First-principles data

With r²SCAN+U, we obtain for F4 Mg1 O8 V4 in P1 a B/G of 1.42, a speed of longitudinal sound waves of 5.63 km s⁻¹, a transverse speed of sound of 3.39 km s⁻¹, a mean sound velocity vm of 3.75 km s⁻¹, a ΘD of 483 K and a minimum lattice contribution to the thermal conductivity of 1.3 W m⁻¹ K⁻¹.
Calculations on LiZnF3 in R3c with r²SCAN yield a B/G of 2.12, a speed of longitudinal sound waves of 5.60 km s⁻¹, a transverse speed of sound of 3.01 km s⁻¹, a mean sound velocity vm of 3.36 km s⁻¹, a ΘD of 462 K and a minimum lattice contribution to the thermal conductivity of 1.4 W m⁻¹ K⁻¹.
With r²SCAN, we obtain for Ag1 Ga4 Zn5 in R-3m (remark: metallic, and in good metals electrons carry most of the heat) a B/G of 3.64, a speed of longitudinal sound waves of 3.77 km s⁻¹, a transverse speed of sound of 1.69 km s⁻¹, a mean sound velocity vm of 1.91 km s⁻¹, a ΘD of 225 K and a minimum lattice contribution to the thermal conductivity of 0.63 W m⁻¹ K⁻¹.
With r²SCAN, we obtain for Ti3TaGe2C2 in P3m1 (remark: metallic, and in good metals electrons carry most of the heat) a B/G of 1.69, a speed of longitudinal sound waves of 6.52 km s⁻¹, a transverse speed of sound of 3.75 km s⁻¹, a mean sound velocity vm of 4.16 km s⁻¹, a ΘD of 520 K and a minimum lattice contribution to the thermal conductivity of 1.4 W m⁻¹ K⁻¹.
With r²SCAN, we obtain for Fe1 Mn3 Mo2 in P63/mmc (remark: metallic, and in good metals electrons carry most of the heat) a B/G of 1.49, a speed of longitudinal sound waves of 5.86 km s⁻¹, a transverse speed of sound of 3.49 km s⁻¹, a mean sound velocity vm of 3.86 km s⁻¹, a ΘD of 490 K and a minimum lattice contribution to the thermal conductivity of 1.3 W m⁻¹ K⁻¹.
With r²SCAN, we obtain for Ba1 Cu1 Sr3 in Pm-3m (remark: metallic, and in good metals electrons carry most of the heat) a B/G of 1.67, a speed of longitudinal sound waves of 2.98 km s⁻¹, a transverse speed of sound of 1.72 km s⁻¹, a mean sound velocity vm of 1.91 km s⁻¹, a ΘD of 156 K and a minimum lattice contribution to the thermal conductivity of 0.27 W m⁻¹ K⁻¹.
Calculations on Ga1 Sb2 Ti3 Zr3 in P-62m with r²SCAN (remark: metallic, and in good metals electrons carry most of the heat) yield a B/G of 1.75, a speed of longitudinal sound waves of 5.66 km s⁻¹, a transverse speed of sound of 3.22 km s⁻¹, a mean sound velocity vm of 3.58 km s⁻¹, a ΘD of 394 K and a minimum lattice contribution to the thermal conductivity of 0.92 W m⁻¹ K⁻¹.
Calculations on K1 N5 in Pnma with r²SCAN yield a B/G of 2.39, a speed of longitudinal sound waves of 3.79 km s⁻¹, a transverse speed of sound of 1.97 km s⁻¹, a mean sound velocity vm of 2.20 km s⁻¹, a ΘD of 264 K and a minimum lattice contribution to the thermal conductivity of 0.70 W m⁻¹ K⁻¹.
With r²SCAN+rVV10, we obtain for Sb1 Sc5 Te4 in I4/m (remark: metallic, and in good metals electrons carry most of the heat) a B/G of 1.98, a speed of longitudinal sound waves of 4.54 km s⁻¹, a transverse speed of sound of 2.49 km s⁻¹, a mean sound velocity vm of 2.78 km s⁻¹, a ΘD of 282 K and a minimum lattice contribution to the thermal conductivity of 0.62 W m⁻¹ K⁻¹.
Calculations on Ba1 Cd2 Ge2 Li2 in R-3m with r²SCAN (remark: metallic, and in good metals electrons carry most of the heat) yield a B/G of 1.42, a speed of longitudinal sound waves of 3.83 km s⁻¹, a transverse speed of sound of 2.31 km s⁻¹, a mean sound velocity vm of 2.56 km s⁻¹, a ΘD of 268 K and a minimum lattice contribution to the thermal conductivity of 0.58 W m⁻¹ K⁻¹.
Calculations on popovite (Cu5O2(AsO4)2) with r²SCAN yield a B/G of 2.14, a speed of longitudinal sound waves of 5.33 km s⁻¹, a transverse speed of sound of 2.86 km s⁻¹, a mean sound velocity vm of 3.19 km s⁻¹, a ΘD of 420 K and a minimum lattice contribution to the thermal conductivity of 1.2 W m⁻¹ K⁻¹.
Calculations on La2ZnSnBi3 in P-4m2 with r²SCAN+rVV10 (remark: metallic, and in good metals electrons carry most of the heat) yield a B/G of 1.87, a speed of longitudinal sound waves of 3.34 km s⁻¹, a transverse speed of sound of 1.86 km s⁻¹, a mean sound velocity vm of 2.08 km s⁻¹, a ΘD of 199 K and a minimum lattice contribution to the thermal conductivity of 0.41 W m⁻¹ K⁻¹.
With r²SCAN, we obtain for Au5 Pd3 in Cmmm (remark: metallic, and in good metals electrons carry most of the heat) a B/G of 4.99, a speed of longitudinal sound waves of 3.57 km s⁻¹, a transverse speed of sound of 1.42 km s⁻¹, a mean sound velocity vm of 1.61 km s⁻¹, a ΘD of 188 K and a minimum lattice contribution to the thermal conductivity of 0.55 W m⁻¹ K⁻¹.
Calculations on Al2 Mn1 Pd3 in P4/mmm with r²SCAN (remark: metallic, and in good metals electrons carry most of the heat) yield a B/G of 2.91, a speed of longitudinal sound waves of 5.23 km s⁻¹, a transverse speed of sound of 2.54 km s⁻¹, a mean sound velocity vm of 2.85 km s⁻¹, a ΘD of 348 K and a minimum lattice contribution to the thermal conductivity of 0.96 W m⁻¹ K⁻¹.
Calculations on C2 In1 Zr4 in R-3m with r²SCAN (remark: metallic, and in good metals electrons carry most of the heat) yield a B/G of 1.72, a speed of longitudinal sound waves of 5.81 km s⁻¹, a transverse speed of sound of 3.33 km s⁻¹, a mean sound velocity vm of 3.70 km s⁻¹, a ΘD of 420 K and a minimum lattice contribution to the thermal conductivity of 1.0 W m⁻¹ K⁻¹.
Calculations on Ta3VRu in C2/m with r²SCAN (remark: metallic, and in good metals electrons carry most of the heat) yield a B/G of 2.62, a speed of longitudinal sound waves of 4.85 km s⁻¹, a transverse speed of sound of 2.44 km s⁻¹, a mean sound velocity vm of 2.74 km s⁻¹, a ΘD of 323 K and a minimum lattice contribution to the thermal conductivity of 0.85 W m⁻¹ K⁻¹.
With r²SCAN+rVV10, we obtain for K2 Pt1 Se2 in Immm a B/G of 1.89, a speed of longitudinal sound waves of 3.38 km s⁻¹, a transverse speed of sound of 1.88 km s⁻¹, a mean sound velocity vm of 2.09 km s⁻¹, a ΘD of 209 K and a minimum lattice contribution to the thermal conductivity of 0.45 W m⁻¹ K⁻¹.
Calculations on B1 Pd2 Rh4 Sc2 in I4/mmm with r²SCAN (remark: metallic, and in good metals electrons carry most of the heat) yield a B/G of 2.43, a speed of longitudinal sound waves of 5.66 km s⁻¹, a transverse speed of sound of 2.92 km s⁻¹, a mean sound velocity vm of 3.27 km s⁻¹, a ΘD of 400 K and a minimum lattice contribution to the thermal conductivity of 1.1 W m⁻¹ K⁻¹.
Calculations on Cu3 Sb4 Tb3 in I-43d with r²SCAN yield a B/G of 1.49, a speed of longitudinal sound waves of 4.25 km s⁻¹, a transverse speed of sound of 2.53 km s⁻¹, a mean sound velocity vm of 2.80 km s⁻¹, a ΘD of 298 K and a minimum lattice contribution to the thermal conductivity of 0.66 W m⁻¹ K⁻¹.
With r²SCAN, we obtain for EuAl2Si2 in P-3m1 (remark: metallic, and in good metals electrons carry most of the heat) a B/G of 1.45, a speed of longitudinal sound waves of 5.55 km s⁻¹, a transverse speed of sound of 3.33 km s⁻¹, a mean sound velocity vm of 3.68 km s⁻¹, a ΘD of 394 K and a minimum lattice contribution to the thermal conductivity of 0.88 W m⁻¹ K⁻¹.
Calculations on Pd2 Ta5 in I4/mmm with r²SCAN (remark: metallic, and in good metals electrons carry most of the heat) yield a B/G of 2.85, a speed of longitudinal sound waves of 4.45 km s⁻¹, a transverse speed of sound of 2.18 km s⁻¹, a mean sound velocity vm of 2.45 km s⁻¹, a ΘD of 283 K and a minimum lattice contribution to the thermal conductivity of 0.74 W m⁻¹ K⁻¹.
Calculations on C20H28Cd3N2O20 in P-1 with r²SCAN+rVV10 yield a B/G of 2.19, a speed of longitudinal sound waves of 4.66 km s⁻¹, a transverse speed of sound of 2.48 km s⁻¹, a mean sound velocity vm of 2.77 km s⁻¹, a ΘD of 395 K and a minimum lattice contribution to the thermal conductivity of 1.2 W m⁻¹ K⁻¹.
As measured, Hf1 V2 (Laves phase, Fd-3m) has a Debye temperature of 187 K (calorimetric). With r²SCAN, we obtain for Hf1 V2 in I4122 (remark: metallic, and in good metals electrons carry most of the heat) a B/G of 3.37, a speed of longitudinal sound waves of 4.21 km s⁻¹, a transverse speed of sound of 1.94 km s⁻¹, a mean sound velocity vm of 2.19 km s⁻¹, a ΘD of 254 K and a minimum lattice contribution to the thermal conductivity of 0.69 W m⁻¹ K⁻¹.
Calculations on Al1 Ge1 La1 Pt1 in Cmcm with r²SCAN (remark: metallic, and in good metals electrons carry most of the heat) yield a B/G of 2.99, a speed of longitudinal sound waves of 4.20 km s⁻¹, a transverse speed of sound of 2.02 km s⁻¹, a mean sound velocity vm of 2.27 km s⁻¹, a ΘD of 245 K and a minimum lattice contribution to the thermal conductivity of 0.60 W m⁻¹ K⁻¹.